Relaxed structures from a DFT study of the reaction O-H* + SnCl2 → O-SnCl* + HCl (first ligand exchange) on hydroxylated rutile SnO2(110), with 4.7 terminal OH and 4.7 bridging OH per nm²

They can include metastable forms and reference structures, such as a clean host or a free molecule. Learned potentials proposed many of the starting structures, and made any amorphous part.

A slab (Cl2H24O108Sn49), relaxed in r2SCAN+rVV10 with the first 90 atoms held:
183
Lattice="11.7086 0 0 4.0184 10.9974 0 0 0 30" pbc="T T F"
H 0.828 0.143 6.003
H 3.453 1.976 6.006
H 6.062 3.806 6
H 8.692 5.643 6.003
H 11.317 7.475 6.007
H 13.927 9.304 6.001
O 2.922 1.295 6.444
O 5.537 3.125 6.444
O 8.164 4.962 6.444
O 10.786 6.794 6.445
O 13.402 8.622 6.445
O 4.319 10.459 6.444
H 6.565 1.755 6.693
H 9.187 3.588 6.692
H 11.807 5.422 6.694
H 2.718 7.256 6.695
H 5.341 9.089 6.694
H 7.963 10.921 6.693
O 7.095 1.01 7.107
O 9.716 2.843 7.107
O 12.337 4.676 7.109
O 3.249 6.51 7.108
O 5.871 8.343 7.108
O 8.492 10.176 7.108
O 9.669 0.12 8.24
O 12.29 1.953 8.241
O 3.202 3.786 8.242
O 5.824 5.619 8.24
O 8.445 7.452 8.241
O 11.066 9.284 8.242
Sn 2.659 1.777 8.392
Sn 5.279 3.61 8.392
Sn 7.901 5.443 8.391
Sn 10.522 7.275 8.392
Sn 13.143 9.109 8.392
Sn 4.056 10.942 8.392
Sn 8.5 1.793 8.464
Sn 11.122 3.626 8.466
Sn 2.034 5.459 8.466
Sn 4.655 7.292 8.465
Sn 7.277 9.125 8.466
Sn 9.898 10.958 8.466
O 4.719 1.633 8.638
O 7.339 3.466 8.635
O 9.961 5.299 8.638
O 12.582 7.132 8.639
O 3.494 8.965 8.635
O 6.116 10.798 8.637
O 7.262 0.776 9.745
O 9.883 2.609 9.745
O 12.504 4.442 9.746
O 3.417 6.274 9.745
O 6.038 8.107 9.745
O 8.659 9.94 9.746
O 11.658 0.071 10.449
O 2.571 1.904 10.45
O 5.192 3.738 10.449
O 7.813 5.571 10.449
O 10.434 7.403 10.45
O 13.055 9.236 10.45
Sn 1.314 0.911 11.747
O 5.114 1.058 11.712
Sn 3.936 2.744 11.747
O 7.735 2.891 11.712
Sn 6.556 4.577 11.747
O 10.356 4.724 11.713
Sn 9.178 6.41 11.747
O 12.977 6.557 11.713
Sn 11.799 8.243 11.747
O 3.89 8.39 11.713
Sn 14.42 10.076 11.748
O 6.511 10.223 11.714
Sn 7.173 0.905 11.802
Sn 9.794 2.737 11.802
Sn 12.415 4.57 11.802
Sn 3.328 6.403 11.802
Sn 5.949 8.236 11.802
Sn 8.57 10.069 11.803
O 9.226 0.759 11.857
O 11.847 2.592 11.857
O 2.76 4.425 11.857
O 5.381 6.258 11.858
O 8.002 8.091 11.858
O 10.623 9.924 11.857
O 2.657 1.782 13.054
O 5.278 3.615 13.054
O 7.899 5.448 13.054
O 10.52 7.281 13.055
O 13.141 9.114 13.055
O 4.054 10.947 13.054
O 7.122 0.977 13.852
O 9.749 2.814 13.855
O 12.378 4.645 13.862
O 3.286 6.466 13.87
O 5.891 8.292 13.863
O 8.516 10.135 13.851
Sn 5.847 0.013 15.129
Sn 11.694 0.016 15.103
O 9.639 0.169 15.082
Sn 2.609 1.843 15.1
Sn 8.465 1.847 15.128
O 12.263 1.996 15.094
Sn 5.229 3.681 15.096
Sn 11.099 3.683 15.142
O 3.175 3.823 15.112
Sn 7.857 5.511 15.1
O 5.805 5.661 15.121
Sn 10.476 7.347 15.097
O 8.418 7.492 15.098
Sn 7.231 9.167 15.134
Sn 13.097 9.183 15.103
O 11.039 9.333 15.09
O 4.669 1.691 15.228
O 7.291 3.528 15.232
O 9.913 5.36 15.234
Sn 13.712 5.513 15.176
O 12.533 7.201 15.238
Sn 4.62 7.343 15.182
O 3.444 9.031 15.235
O 6.061 10.856 15.237
O 8.592 10.031 16.443
O 7.197 0.884 16.484
O 9.816 2.686 16.462
O 12.425 4.522 16.498
O 3.369 6.349 16.494
O 5.997 8.211 16.509
O 11.597 0.15 17.207
O 2.532 1.933 17.202
O 5.18 3.743 17.192
O 7.805 5.597 17.216
O 10.389 7.465 17.188
O 13 9.35 17.196
O 12.928 6.614 18.31
O 3.846 8.45 18.318
Sn 6.512 4.623 18.447
Sn 8.545 10.102 18.44
Sn 7.119 0.945 18.509
Sn 1.272 0.955 18.476
O 5.048 1.098 18.467
Sn 3.884 2.8 18.454
Sn 9.775 2.782 18.463
O 7.708 2.948 18.497
Sn 12.378 4.641 18.549
O 10.279 4.76 18.459
Sn 3.282 6.473 18.541
Sn 9.162 6.468 18.462
Sn 11.785 8.28 18.45
Sn 14.396 10.109 18.487
O 6.519 10.302 18.49
Sn 5.896 8.306 18.563
O 11.811 2.63 18.743
O 2.74 4.467 18.683
O 5.364 6.287 18.714
O 10.587 9.941 18.679
O 7.994 8.14 18.781
O 9.205 0.812 18.886
O 13.162 9.067 19.847
O 2.619 1.839 19.872
O 5.269 3.612 19.857
O 7.914 5.427 19.91
O 10.551 7.253 19.856
O 4.103 10.893 19.859
H 5.737 2.898 20.332
H 11.08 6.522 20.279
H 13.693 8.324 20.264
H 4.622 10.153 20.284
H 3.074 1.181 20.42
O 12.207 5.148 20.518
H 7.473 6.03 20.527
O 3.023 6.952 20.501
O 5.615 8.66 20.542
O 6.834 1.116 20.573
O 9.541 3.045 20.65
H 9.099 3.916 20.732
O 8.588 10.561 20.684
H 5.443 0.015 20.842
H 2.46 6.279 20.912
H 4.948 8.037 20.87
H 11.899 4.403 21.046
H 8.521 9.787 21.258
Sn 8.401 1.643 21.583
Cl 9.765 0.08 22.565
Cl 7.535 3.019 23.253

A slab (Cl2H24O108Sn49), relaxed in r2SCAN+rVV10 with the first 90 atoms held:
183
Lattice="11.7086 0 0 4.0184 10.9974 0 0 0 30" pbc="T T F"
H 0.828 0.143 6.003
H 3.453 1.976 6.006
H 6.062 3.806 6
H 8.692 5.643 6.003
H 11.317 7.475 6.007
H 13.927 9.304 6.001
O 2.922 1.295 6.444
O 5.537 3.125 6.444
O 8.164 4.962 6.444
O 10.786 6.794 6.445
O 13.402 8.622 6.445
O 4.319 10.459 6.444
H 6.565 1.755 6.693
H 9.187 3.588 6.692
H 11.807 5.422 6.694
H 2.718 7.256 6.695
H 5.341 9.089 6.694
H 7.963 10.921 6.693
O 7.095 1.01 7.107
O 9.716 2.843 7.107
O 12.337 4.676 7.109
O 3.249 6.51 7.108
O 5.871 8.343 7.108
O 8.492 10.176 7.108
O 9.669 0.12 8.24
O 12.29 1.953 8.241
O 3.202 3.786 8.242
O 5.824 5.619 8.24
O 8.445 7.452 8.241
O 11.066 9.284 8.242
Sn 2.659 1.777 8.392
Sn 5.279 3.61 8.392
Sn 7.901 5.443 8.391
Sn 10.522 7.275 8.392
Sn 13.143 9.109 8.392
Sn 4.056 10.942 8.392
Sn 8.5 1.793 8.464
Sn 11.122 3.626 8.466
Sn 2.034 5.459 8.466
Sn 4.655 7.292 8.465
Sn 7.277 9.125 8.466
Sn 9.898 10.958 8.466
O 4.719 1.633 8.638
O 7.339 3.466 8.635
O 9.961 5.299 8.638
O 12.582 7.132 8.639
O 3.494 8.965 8.635
O 6.116 10.798 8.637
O 7.262 0.776 9.745
O 9.883 2.609 9.745
O 12.504 4.442 9.746
O 3.417 6.274 9.745
O 6.038 8.107 9.745
O 8.659 9.94 9.746
O 11.658 0.071 10.449
O 2.571 1.904 10.45
O 5.192 3.738 10.449
O 7.813 5.571 10.449
O 10.434 7.403 10.45
O 13.055 9.236 10.45
Sn 1.314 0.911 11.747
O 5.114 1.058 11.712
Sn 3.936 2.744 11.747
O 7.735 2.891 11.712
Sn 6.556 4.577 11.747
O 10.356 4.724 11.713
Sn 9.178 6.41 11.747
O 12.977 6.557 11.713
Sn 11.799 8.243 11.747
O 3.89 8.39 11.713
Sn 14.42 10.076 11.748
O 6.511 10.223 11.714
Sn 7.173 0.905 11.802
Sn 9.794 2.737 11.802
Sn 12.415 4.57 11.802
Sn 3.328 6.403 11.802
Sn 5.949 8.236 11.802
Sn 8.57 10.069 11.803
O 9.226 0.759 11.857
O 11.847 2.592 11.857
O 2.76 4.425 11.857
O 5.381 6.258 11.858
O 8.002 8.091 11.858
O 10.623 9.924 11.857
O 2.657 1.782 13.054
O 5.278 3.615 13.054
O 7.899 5.448 13.054
O 10.52 7.281 13.055
O 13.141 9.114 13.055
O 4.054 10.947 13.054
O 7.136 0.966 13.862
O 9.751 2.793 13.864
O 12.369 4.629 13.859
O 3.276 6.465 13.854
O 5.908 8.306 13.856
O 8.529 10.132 13.859
Sn 11.701 0.01 15.096
O 9.645 0.156 15.118
Sn 2.614 1.849 15.098
O 12.267 1.991 15.116
Sn 5.236 3.679 15.1
O 3.18 3.833 15.101
Sn 7.853 5.508 15.099
O 5.797 5.664 15.086
Sn 4.623 7.341 15.126
Sn 10.472 7.343 15.096
O 8.413 7.495 15.098
Sn 13.1 9.173 15.097
O 11.045 9.324 15.113
Sn 5.849 0.011 15.152
O 4.671 1.696 15.224
Sn 8.47 1.842 15.173
O 7.291 3.525 15.215
Sn 11.086 3.674 15.162
O 9.909 5.36 15.22
Sn 13.707 5.509 15.152
O 12.531 7.192 15.219
O 3.448 9.023 15.215
Sn 7.245 9.178 15.152
O 6.069 10.86 15.222
O 7.193 0.85 16.489
O 9.831 2.692 16.494
O 12.445 4.544 16.477
O 3.356 6.409 16.479
O 5.931 8.223 16.482
O 8.588 10.034 16.482
O 11.657 0.057 17.203
O 2.555 1.938 17.19
O 5.164 3.796 17.186
O 7.766 5.621 17.182
O 10.401 7.442 17.182
O 13.077 9.23 17.202
O 7.688 2.94 18.323
Sn 1.282 0.974 18.444
O 5.048 1.087 18.43
Sn 3.923 2.787 18.449
O 10.337 4.784 18.37
O 12.969 6.635 18.41
Sn 11.76 8.277 18.436
Sn 7.122 0.975 18.53
Sn 9.751 2.802 18.549
Sn 6.542 4.609 18.469
Sn 12.382 4.63 18.515
Sn 3.303 6.429 18.506
Sn 9.152 6.428 18.451
Sn 5.933 8.26 18.504
Sn 8.534 10.101 18.518
Sn 14.382 10.134 18.467
O 6.456 10.271 18.466
O 2.749 4.452 18.641
O 7.979 8.091 18.64
O 9.196 0.792 18.696
O 11.832 2.637 18.694
O 5.356 6.288 18.741
O 3.858 8.428 18.728
O 10.602 9.95 18.73
O 5.31 3.575 19.843
O 7.944 5.399 19.839
O 10.538 7.268 19.848
O 2.65 1.815 19.852
O 13.101 9.134 19.872
O 4.029 10.995 19.886
H 5.844 2.857 20.271
H 8.473 4.654 20.255
H 11.057 6.55 20.285
H 3.126 1.178 20.414
O 6.956 1.398 20.525
O 9.479 3.248 20.51
O 12.281 5.113 20.518
H 12.66 9.743 20.48
O 8.227 10.172 20.568
O 2.938 6.289 20.672
O 6.068 8.654 20.684
H 6.971 9.126 20.739
H 13.771 5.796 20.777
H 8.889 2.588 20.902
H 6.344 0.789 20.954
H 11.899 4.397 21.041
H 8.964 9.767 21.04
H 2.845 7.138 21.136
Sn 4.758 9.992 21.43
Cl 14.834 8.836 22.664
Cl 1.859 0.403 22.907

A slab (Cl2H24O108Sn49), relaxed in r2SCAN+rVV10 with the first 90 atoms held:
183
Lattice="11.7086 0 0 4.0184 10.9974 0 0 0 30" pbc="T T F"
H 0.828 0.143 6.003
H 3.453 1.976 6.006
H 6.062 3.806 6
H 8.692 5.643 6.003
H 11.317 7.475 6.007
H 13.927 9.304 6.001
O 2.922 1.295 6.444
O 5.537 3.125 6.444
O 8.164 4.962 6.444
O 10.786 6.794 6.445
O 13.402 8.622 6.445
O 4.319 10.459 6.444
H 6.565 1.755 6.693
H 9.187 3.588 6.692
H 11.807 5.422 6.694
H 2.718 7.256 6.695
H 5.341 9.089 6.694
H 7.963 10.921 6.693
O 7.095 1.01 7.107
O 9.716 2.843 7.107
O 12.337 4.676 7.109
O 3.249 6.51 7.108
O 5.871 8.343 7.108
O 8.492 10.176 7.108
O 9.669 0.12 8.24
O 12.29 1.953 8.241
O 3.202 3.786 8.242
O 5.824 5.619 8.24
O 8.445 7.452 8.241
O 11.066 9.284 8.242
Sn 2.659 1.777 8.392
Sn 5.279 3.61 8.392
Sn 7.901 5.443 8.391
Sn 10.522 7.275 8.392
Sn 13.143 9.109 8.392
Sn 4.056 10.942 8.392
Sn 8.5 1.793 8.464
Sn 11.122 3.626 8.466
Sn 2.034 5.459 8.466
Sn 4.655 7.292 8.465
Sn 7.277 9.125 8.466
Sn 9.898 10.958 8.466
O 4.719 1.633 8.638
O 7.339 3.466 8.635
O 9.961 5.299 8.638
O 12.582 7.132 8.639
O 3.494 8.965 8.635
O 6.116 10.798 8.637
O 7.262 0.776 9.745
O 9.883 2.609 9.745
O 12.504 4.442 9.746
O 3.417 6.274 9.745
O 6.038 8.107 9.745
O 8.659 9.94 9.746
O 11.658 0.071 10.449
O 2.571 1.904 10.45
O 5.192 3.738 10.449
O 7.813 5.571 10.449
O 10.434 7.403 10.45
O 13.055 9.236 10.45
Sn 1.314 0.911 11.747
O 5.114 1.058 11.712
Sn 3.936 2.744 11.747
O 7.735 2.891 11.712
Sn 6.556 4.577 11.747
O 10.356 4.724 11.713
Sn 9.178 6.41 11.747
O 12.977 6.557 11.713
Sn 11.799 8.243 11.747
O 3.89 8.39 11.713
Sn 14.42 10.076 11.748
O 6.511 10.223 11.714
Sn 7.173 0.905 11.802
Sn 9.794 2.737 11.802
Sn 12.415 4.57 11.802
Sn 3.328 6.403 11.802
Sn 5.949 8.236 11.802
Sn 8.57 10.069 11.803
O 9.226 0.759 11.857
O 11.847 2.592 11.857
O 2.76 4.425 11.857
O 5.381 6.258 11.858
O 8.002 8.091 11.858
O 10.623 9.924 11.857
O 2.657 1.782 13.054
O 5.278 3.615 13.054
O 7.899 5.448 13.054
O 10.52 7.281 13.055
O 13.141 9.114 13.055
O 4.054 10.947 13.054
O 7.123 0.972 13.85
O 9.743 2.806 13.848
O 12.361 4.64 13.844
O 3.279 6.466 13.839
O 5.911 8.303 13.845
O 8.531 10.132 13.85
O 12.263 2 15.045
O 5.798 5.663 15.048
Sn 11.698 0.016 15.1
O 9.642 0.163 15.052
Sn 2.604 1.845 15.107
Sn 5.23 3.68 15.097
O 3.171 3.827 15.056
Sn 7.853 5.514 15.102
Sn 13.705 5.508 15.137
Sn 4.625 7.343 15.128
Sn 10.474 7.349 15.102
O 8.418 7.495 15.059
Sn 13.1 9.184 15.115
O 11.046 9.326 15.075
Sn 5.844 0.01 15.163
O 4.663 1.695 15.189
Sn 8.468 1.845 15.16
O 7.288 3.531 15.186
Sn 11.085 3.676 15.153
O 9.91 5.365 15.188
O 12.534 7.197 15.196
O 3.447 9.022 15.176
Sn 7.246 9.179 15.156
O 6.068 10.857 15.171
O 7.211 0.851 16.449
O 12.439 4.548 16.448
O 3.359 6.369 16.427
O 9.831 2.703 16.458
O 5.961 8.195 16.452
O 8.599 10.008 16.461
O 11.637 0.1 17.14
O 5.144 3.805 17.146
O 2.506 1.937 17.166
O 7.773 5.64 17.16
O 10.406 7.447 17.167
O 13.066 9.283 17.19
O 5.065 1.106 18.237
O 7.688 2.952 18.255
O 10.326 4.798 18.327
O 6.469 10.258 18.323
Sn 3.908 2.766 18.414
Sn 6.532 4.606 18.433
Sn 9.147 6.455 18.45
O 12.97 6.632 18.352
Sn 11.777 8.299 18.432
O 3.827 8.398 18.436
Sn 1.259 0.937 18.477
Sn 7.127 0.969 18.507
Sn 9.748 2.809 18.525
Sn 12.376 4.636 18.499
Sn 3.307 6.428 18.459
Sn 5.896 8.296 18.497
Sn 8.524 10.133 18.531
Sn 14.423 10.153 18.495
O 9.194 0.821 18.623
O 2.741 4.448 18.58
O 5.358 6.278 18.632
O 10.592 9.954 18.618
O 11.827 2.654 18.656
O 7.975 8.119 18.688
O 2.696 1.759 19.803
O 5.302 3.563 19.777
O 7.924 5.408 19.8
O 10.556 7.266 19.806
O 13.078 9.208 19.78
O 4.092 10.913 19.781
H 3.237 1.04 20.24
H 5.834 2.82 20.198
H 8.45 4.664 20.225
H 11.073 6.554 20.256
O 6.846 1.448 20.448
O 9.463 3.283 20.468
O 12.291 5.137 20.48
O 5.67 8.496 20.517
O 8.353 10.698 20.465
O 3.055 6.296 20.587
H 13.364 8.99 20.691
H 2.178 5.863 20.776
H 6.252 0.795 20.852
H 8.93 2.603 20.904
H 11.899 4.439 21.021
H 6.377 8.101 21.063
H 8.163 10.022 21.14
H 3.16 7.092 21.167
Sn 5.089 10.185 21.792
Cl 14.726 8.766 22.357
Cl 7.12 8.983 22.959

A slab (Cl2H24O108Sn49), relaxed in r2SCAN+rVV10 with the first 90 atoms held:
183
Lattice="11.7086 0 0 4.0184 10.9974 0 0 0 30" pbc="T T F"
H 0.828 0.143 6.003
H 3.453 1.976 6.006
H 6.062 3.806 6
H 8.692 5.643 6.003
H 11.317 7.475 6.007
H 13.927 9.304 6.001
O 2.922 1.295 6.444
O 5.537 3.125 6.444
O 8.164 4.962 6.444
O 10.786 6.794 6.445
O 13.402 8.622 6.445
O 4.319 10.459 6.444
H 6.565 1.755 6.693
H 9.187 3.588 6.692
H 11.807 5.422 6.694
H 2.718 7.256 6.695
H 5.341 9.089 6.694
H 7.963 10.921 6.693
O 7.095 1.01 7.107
O 9.716 2.843 7.107
O 12.337 4.676 7.109
O 3.249 6.51 7.108
O 5.871 8.343 7.108
O 8.492 10.176 7.108
O 9.669 0.12 8.24
O 12.29 1.953 8.241
O 3.202 3.786 8.242
O 5.824 5.618 8.24
O 8.445 7.452 8.241
O 11.066 9.284 8.242
Sn 2.659 1.777 8.392
Sn 5.279 3.61 8.392
Sn 7.901 5.443 8.391
Sn 10.522 7.275 8.392
Sn 13.143 9.109 8.392
Sn 4.056 10.942 8.392
Sn 8.5 1.793 8.464
Sn 11.122 3.626 8.466
Sn 2.034 5.459 8.466
Sn 4.655 7.292 8.465
Sn 7.277 9.125 8.466
Sn 9.898 10.958 8.466
O 4.719 1.633 8.638
O 7.339 3.466 8.635
O 9.961 5.299 8.638
O 12.582 7.132 8.638
O 3.494 8.965 8.635
O 6.116 10.798 8.637
O 7.262 0.776 9.745
O 9.883 2.609 9.745
O 12.504 4.442 9.746
O 3.417 6.274 9.746
O 6.038 8.107 9.745
O 8.659 9.94 9.746
O 11.658 0.071 10.449
O 2.571 1.904 10.45
O 5.192 3.738 10.449
O 7.813 5.57 10.449
O 10.434 7.403 10.45
O 13.056 9.236 10.45
Sn 1.314 0.911 11.747
O 5.114 1.058 11.712
Sn 3.936 2.744 11.747
O 7.735 2.891 11.712
Sn 6.556 4.577 11.747
O 10.356 4.724 11.713
Sn 9.178 6.41 11.747
O 12.977 6.557 11.713
Sn 11.799 8.243 11.747
O 3.89 8.39 11.713
Sn 14.42 10.076 11.748
O 6.511 10.223 11.714
Sn 7.173 0.904 11.802
Sn 9.794 2.737 11.802
Sn 12.415 4.57 11.802
Sn 3.328 6.403 11.802
Sn 5.949 8.236 11.802
Sn 8.57 10.069 11.802
O 9.226 0.759 11.857
O 11.847 2.592 11.857
O 2.76 4.425 11.858
O 5.381 6.258 11.858
O 8.002 8.091 11.858
O 10.623 9.924 11.857
O 2.657 1.782 13.054
O 5.278 3.615 13.054
O 7.899 5.448 13.054
O 10.52 7.28 13.054
O 13.141 9.114 13.054
O 4.054 10.947 13.054
O 7.126 0.969 13.848
O 9.748 2.804 13.847
O 12.369 4.638 13.848
O 3.277 6.469 13.846
O 5.901 8.305 13.845
O 8.527 10.139 13.847
O 5.796 5.663 15.049
O 8.419 7.496 15.046
Sn 11.699 0.016 15.106
O 9.647 0.161 15.061
Sn 2.609 1.85 15.102
O 12.265 1.994 15.056
Sn 5.23 3.681 15.098
O 3.175 3.83 15.055
Sn 7.852 5.516 15.099
Sn 4.618 7.34 15.143
Sn 10.472 7.348 15.1
Sn 7.248 9.178 15.143
Sn 13.094 9.182 15.101
O 11.039 9.327 15.058
Sn 5.843 0.011 15.163
O 4.665 1.696 15.179
Sn 8.468 1.844 15.155
O 7.29 3.531 15.185
Sn 11.089 3.678 15.156
O 9.91 5.363 15.184
Sn 13.708 5.511 15.158
O 12.531 7.197 15.185
O 3.446 9.028 15.19
O 6.066 10.86 15.188
O 7.207 0.853 16.447
O 9.836 2.683 16.45
O 5.977 8.197 16.437
O 12.449 4.529 16.454
O 3.355 6.374 16.455
O 8.59 10.019 16.461
O 5.147 3.792 17.147
O 11.639 0.112 17.173
O 2.53 1.952 17.162
O 7.769 5.647 17.153
O 10.393 7.459 17.156
O 13.027 9.281 17.16
O 5.058 1.111 18.244
O 7.693 2.952 18.25
O 10.31 4.78 18.272
O 12.943 6.621 18.302
Sn 3.909 2.786 18.435
Sn 6.531 4.611 18.422
Sn 9.152 6.447 18.441
Sn 11.766 8.284 18.435
O 3.857 8.454 18.366
Sn 14.382 10.126 18.441
O 6.456 10.261 18.369
Sn 1.292 0.958 18.458
Sn 7.118 0.978 18.504
Sn 9.752 2.797 18.51
Sn 12.369 4.639 18.514
Sn 3.287 6.463 18.52
Sn 5.909 8.274 18.471
Sn 8.531 10.135 18.532
O 9.183 0.797 18.617
O 11.834 2.639 18.635
O 2.737 4.456 18.641
O 5.355 6.276 18.59
O 10.604 9.958 18.633
O 7.99 8.129 18.657
O 11.675 0.036 19.765
O 2.693 1.748 19.808
O 5.314 3.574 19.787
O 7.923 5.405 19.792
O 10.552 7.24 19.797
O 13.132 9.122 19.796
H 5.85 2.826 20.2
H 8.449 4.663 20.214
H 11.081 6.503 20.223
H 3.222 1.024 20.252
H 13.634 8.474 20.339
O 6.85 1.468 20.443
O 9.494 3.28 20.453
O 12.131 5.124 20.463
O 3.098 6.827 20.511
O 5.768 8.367 20.491
O 8.375 10.704 20.468
H 4.101 10.644 20.665
H 6.272 0.808 20.858
H 8.99 2.595 20.914
H 11.622 4.443 20.925
H 2.505 6.164 20.899
H 6.554 8.772 20.905
H 8.201 10.05 21.164
Sn 4.917 7.598 22.339
Cl 15.216 9.644 22.409
Cl 7.073 8.853 23.005

A slab (ClH23O108Sn49), relaxed in r2SCAN+rVV10 with the first 90 atoms held:
181
Lattice="11.7086 0 0 4.0184 10.9974 0 0 0 30" pbc="T T F"
H 0.828 0.143 6.003
H 3.453 1.976 6.006
H 6.062 3.806 6
H 8.692 5.643 6.003
H 11.317 7.475 6.007
H 13.927 9.304 6.001
O 2.922 1.295 6.444
O 5.537 3.125 6.444
O 8.164 4.962 6.444
O 10.786 6.794 6.445
O 13.402 8.622 6.445
O 4.319 10.459 6.444
H 6.565 1.755 6.693
H 9.187 3.588 6.692
H 11.807 5.422 6.694
H 2.718 7.256 6.695
H 5.341 9.089 6.694
H 7.963 10.921 6.693
O 7.095 1.01 7.107
O 9.716 2.843 7.107
O 12.337 4.676 7.109
O 3.249 6.51 7.108
O 5.871 8.343 7.108
O 8.492 10.176 7.108
O 9.669 0.12 8.24
O 12.29 1.953 8.241
O 3.202 3.786 8.242
O 5.824 5.619 8.24
O 8.445 7.452 8.241
O 11.066 9.284 8.242
Sn 2.659 1.777 8.392
Sn 5.279 3.61 8.392
Sn 7.901 5.443 8.391
Sn 10.522 7.275 8.392
Sn 13.143 9.109 8.392
Sn 4.056 10.942 8.392
Sn 8.5 1.793 8.464
Sn 11.122 3.626 8.466
Sn 2.034 5.459 8.466
Sn 4.655 7.292 8.465
Sn 7.277 9.125 8.466
Sn 9.898 10.958 8.466
O 4.719 1.633 8.638
O 7.339 3.466 8.635
O 9.961 5.299 8.638
O 12.582 7.132 8.639
O 3.494 8.965 8.635
O 6.116 10.798 8.637
O 7.262 0.776 9.745
O 9.883 2.609 9.745
O 12.504 4.442 9.746
O 3.417 6.274 9.745
O 6.038 8.107 9.745
O 8.659 9.94 9.746
O 11.658 0.071 10.449
O 2.571 1.904 10.45
O 5.192 3.738 10.449
O 7.813 5.571 10.449
O 10.434 7.403 10.45
O 13.055 9.236 10.45
Sn 1.314 0.911 11.747
O 5.114 1.058 11.712
Sn 3.936 2.744 11.747
O 7.735 2.891 11.712
Sn 6.556 4.577 11.747
O 10.356 4.724 11.713
Sn 9.178 6.41 11.747
O 12.977 6.557 11.713
Sn 11.799 8.243 11.747
O 3.89 8.39 11.713
Sn 14.42 10.076 11.748
O 6.511 10.223 11.714
Sn 7.173 0.905 11.802
Sn 9.794 2.737 11.802
Sn 12.415 4.57 11.802
Sn 3.328 6.403 11.802
Sn 5.949 8.236 11.802
Sn 8.57 10.069 11.803
O 9.226 0.759 11.857
O 11.847 2.592 11.857
O 2.76 4.425 11.857
O 5.381 6.258 11.858
O 8.002 8.091 11.858
O 10.623 9.924 11.857
O 2.657 1.782 13.054
O 5.278 3.615 13.054
O 7.899 5.448 13.054
O 10.52 7.281 13.055
O 13.141 9.114 13.055
O 4.054 10.947 13.054
O 7.121 0.972 13.848
O 9.743 2.81 13.846
O 12.366 4.643 13.848
O 3.278 6.469 13.847
O 5.902 8.305 13.846
O 8.527 10.139 13.849
O 12.263 1.997 15.04
O 5.797 5.666 15.047
O 8.418 7.495 15.046
Sn 11.699 0.019 15.102
O 9.646 0.165 15.05
Sn 2.604 1.848 15.111
Sn 5.228 3.685 15.097
O 3.172 3.828 15.06
Sn 7.851 5.517 15.1
Sn 4.621 7.345 15.146
Sn 10.472 7.349 15.099
Sn 7.247 9.177 15.146
Sn 13.094 9.185 15.099
O 11.039 9.329 15.058
Sn 5.842 0.013 15.164
O 4.663 1.698 15.191
Sn 8.467 1.846 15.152
O 7.287 3.532 15.187
Sn 11.088 3.677 15.153
O 9.908 5.363 15.188
Sn 13.707 5.511 15.157
O 12.531 7.198 15.188
O 3.446 9.029 15.185
O 6.067 10.858 15.183
O 7.212 0.854 16.445
O 5.981 8.197 16.449
O 9.834 2.684 16.451
O 12.449 4.519 16.451
O 3.366 6.363 16.452
O 8.587 10.02 16.463
O 5.141 3.815 17.149
O 11.639 0.128 17.157
O 2.506 1.937 17.174
O 7.76 5.65 17.157
O 10.383 7.469 17.154
O 13.033 9.295 17.154
O 5.063 1.119 18.235
O 7.687 2.956 18.252
O 10.306 4.785 18.276
O 12.931 6.619 18.264
O 3.861 8.449 18.325
Sn 3.902 2.786 18.419
Sn 6.527 4.617 18.431
Sn 9.148 6.454 18.44
Sn 11.77 8.291 18.422
Sn 14.396 10.139 18.431
O 6.459 10.263 18.408
Sn 1.263 0.948 18.501
Sn 7.119 0.98 18.502
Sn 9.744 2.805 18.511
Sn 12.367 4.641 18.509
Sn 3.28 6.466 18.507
Sn 5.909 8.297 18.493
Sn 8.536 10.138 18.53
O 9.186 0.802 18.641
O 2.736 4.463 18.634
O 10.615 9.963 18.615
O 11.817 2.643 18.665
O 5.362 6.295 18.668
O 7.976 8.126 18.67
O 2.679 1.8 19.801
O 5.309 3.571 19.782
O 7.926 5.406 19.798
O 10.553 7.247 19.791
O 13.169 9.07 19.792
O 4.039 10.906 19.797
H 5.841 2.821 20.194
H 8.456 4.657 20.209
H 11.083 6.507 20.21
H 13.681 8.312 20.196
H 3.171 1.113 20.316
O 6.844 1.454 20.447
O 9.46 3.276 20.459
O 12.135 5.142 20.458
O 3.015 6.906 20.468
O 8.463 10.666 20.464
O 5.683 8.455 20.572
H 6.253 0.793 20.844
H 8.905 2.605 20.882
H 11.649 4.452 20.93
H 2.44 6.239 20.873
H 5.431 7.565 20.864
H 7.989 10.051 21.038
Sn 4.261 9.804 21.601
Cl 2.038 0.168 22.469
